DFT results

| Formula | Space group | Case | Theory | Result | experiment |
|---|---|---|---|---|---|
| VNbO5 | Cc | point defect Cl_O (site 5 of 5), 1 in 20 | DFT (PBEsol) | lattice parameter a 12.63 Å; unit cell dimension b 4.795 Å; unit-cell edge length c 5.516 Å; mean dopant-site bond length (CN = 2) 2.376 Å; volume change per atom 3.988 % | - |
| Ti8C5 | R-3m | point defect P_C (site 3 of 3), 20% P | DFT (PBE) | lattice parameter a 6.224 Å; unit-cell edge length c 15.92 Å; mean dopant-site bond length (CN = 6) 2.369 Å; volume change per atom 10.21 % | - |
| BaPbTi2O6 | Imm2 | Fe substituting for Ti, 25% Fe | DFT (PBE) | lattice parameter a 5.783 Å; unit cell dimension b 7.759 Å; unit-cell edge length c 5.892 Å; mean dopant-site bond length (CN = 4) 1.865 Å; volume change per atom -0.406 % | - |
| CuAl | P-6m2 | - | DFT (PBEsol) | lattice parameter a 2.753 Å; unit-cell edge length c 4.039 Å; ρ 5.671 g/cc; ⟨d_NN⟩ 2.570 Å; minimum atomic pair distance r_min 2.570 Å | CuAl (η, C2/m): density = 5.31 g/cm³ |
| AlGa2Sb3 | P1 | point defect Cd_Ga (site 2 of 4), 1 in 8 | DFT (PBE) | lattice parameter a 4.409 Å; unit cell dimension b 7.632 Å; unit-cell edge length c 11.72 Å; mean dopant-site bond length (CN = 4) 2.789 Å; volume change per atom 1.112 % | - |
| AlVLi2O4 | P2/m | point defect Hg_Al, 1 in 4 | DFT (PBE) | lattice parameter a 5.204 Å; unit cell dimension b 2.910 Å; unit-cell edge length c 5.215 Å; mean dopant-site bond length (CN = 6) 2.306 Å; volume change per atom 5.847 % | - |
| Cd4MgSe5 | Cm | - | DFT (PBE) | lattice parameter a 7.545 Å; unit cell dimension b 4.362 Å; unit-cell edge length c 17.93 Å; ρ 4.937 g/cc; ⟨d_NN⟩ 2.656 Å; mean nearest-neighbour (NN) distance of magnesium for a coordination number of 4 2.620 Å | - |
| TaNbO5 | P2/m | Hf substituting for Ta, 1 in 4 | r2SCAN meta-GGA | lattice parameter a 3.864 Å; unit cell dimension b 7.722 Å; unit-cell edge length c 6.801 Å; mean dopant-site bond length (CN = 6) 2.070 Å; volume change per atom 1.349 % | - |